According to HSE06+D3, InGa3Te3Se [P3m1] (remark: without LO-TO splitting) has an ω_max(Γ) of 289 1/cm.